Simulation summary

Compound & Case & Method & Formation energy in the 0 charge state with the Fermi level at the valence band maximum [eV] \\
\hline
monoclinic CaGe2O5 & Eu substitutional on Ca, at the defect's most favorable μ limit & r²SCAN with HSE06 band edges & 0.26 \\